First-principles data

1. Bi2ZnK3Cs in P63/mmc: r²SCAN+rVV10 electrons per atom (filled shells, Cs 5p) 6.0, band centre from the valence band top (filled shells, Cs 5p) -9.54 eV, electrons per atom (filled shells, K 3p) 6.0, band centre from the valence band top (filled shells, K 3p) -14.76 eV, electrons per atom (filled shells, Zn 3d) 10, band centre from the valence band top (filled shells, Zn 3d) -6.92 eV
2. TlPuSn2Cl8 in P-1: r²SCAN+U electrons per atom (filled shells, Tl 6s) 2.0, band centre from the valence band top (filled shells, Tl 6s) -3.54 eV, electrons per atom (filled shells, Tl 6p) 0.7, electrons per atom (filled shells, Pu 6d) 1.7, electrons per atom (filled shells, Pu 5f) 5.2, band centre from the valence band top (filled shells, Pu 5f) -0.57 eV
3. BiZnSr3 in C2/m: r²SCAN+rVV10 electrons per atom (filled shells, Zn 3d) 10, band centre from the Fermi level (filled shells, Zn 3d) -7.27 eV, electrons per atom (filled shells, Bi 6s) 1.9, band centre from the Fermi level (filled shells, Bi 6s) -10.41 eV, electrons per atom (filled shells, Bi 6p) 4.9, band centre from the Fermi level (filled shells, Bi 6p) -1.86 eV
4. BaAgSe2O8 in P-1: DFT-r2SCAN electrons per atom (filled shells, Ag 4d) 9.4, band centre from the valence band top (filled shells, Ag 4d) -2.50 eV, electrons per atom (filled shells, Ba 5p) 6.0, band centre from the valence band top (filled shells, Ba 5p) -10.84 eV, electrons per atom (filled shells, Se 4p) 1.4, band centre from the valence band top (filled shells, Se 4p) -5.79 eV